Simulation summary

At the r²SCAN level, orthorhombic SrPtGe3 [Fmm2, no. 42] shows a cell parameter a of 6.376 Å, a length of lattice vector b of 6.384 Å, a unit-cell parameter c of 10.13 Å, a crystal density of 8.068 g/cm3, a mean nearest-neighbour distance of 2.664 Å and a mean bond length at the Ge site for 4-fold coordination of 2.617 Å.
At the r²SCAN level, GaAl2P3 [P3m1] (at 0.5 GPa) shows a cell parameter a of 3.858 Å, a unit-cell parameter c of 9.445 Å, a crystal density of 2.955 g/cm3, a mean nearest-neighbour distance of 2.361 Å, a d_min(Al–first shell) of 2.360 Å and a longest Al–neighbour distance in the first coordination sphere of 2.367 Å.